Simulation summary

| Formula | Space group | System | Theory | Remark | ΔEf [eV per atom] |
|---|---|---|---|---|---|
| monoclinic Cl₂ILa | No. 11 | - | PBEsol | - | -2.27 |
| AlB2-type Si₂Y | - | - | PBEsol | - | -0.62 |
| tetragonal Co₂NbTa₂Ti₂W | No. 115 | (2,2) superlattice | r2SCAN | - | -0.05 |
| orthorhombic BCCoSc | No. 25 | (2,2) superlattice | MACE-MPA-0 (machine-learned potential) | - | -0.34 |
| hexagonal Al₂AsP | No. 187 | (3,3) superlattice | HSE06 | - | -0.38 |
| tetragonal Ag₂FeHfZn₂ | No. 115 | (2,2) superlattice | r2SCAN | - | 0.13 |
| BaCaAg4 | Pmmm | 1 + 1 superlattice | r2SCAN | - | -0.24 |
| triclinic GeP₂Sb₂SiZn₂ | No. 1 | (1,1) superlattice | r2SCAN | - | -0.15 |
| rhombohedral CGaTa₂ | No. 160 | - | r2SCAN | - | -0.60 |
| La4MgAgPb2 | P4/nmm | 2 + 2 superlattice | HSE06 | - | -0.52 |
| orthorhombic BCo | No. 62 | - | RPA@r2SCAN | doubtful: it includes the strain energy of another functional's geometry | -0.24 |
| orthorhombic AgLaO₃ | No. 40 | - | MACE-MPA-0 (machine-learned potential) | - | -1.95 |